Computed values

According to DFT (r2SCAN), KGa3 (F222) has a lattice constant a of 8.791 Å, a b of 8.842 Å and a lattice parameter c of 14.72 Å. According to DFT (r2SCAN), Mo substituting for Ti in Zr2TiGa2 (C2/m) (1 in 7) has a lattice constant a of 6.978 Å, a b of 8.378 Å, a lattice parameter c of 3.881 Å, an average bond length at the dopant site (4 nearest neighbors) of 2.564 Å and an atomic volume change ΔΩ/Ω_0 of -0.580 %. At the DFT (r2SCAN) level, PtPdSi (Pnma) shows a lattice constant a of 6.445 Å, a b of 3.743 Å and a lattice parameter c of 7.217 Å. According to DFT (r2SCAN), HfTa5C6 (C2/m) has a lattice constant a of 5.501 Å, a b of 9.515 Å and a lattice parameter c of 5.493 Å.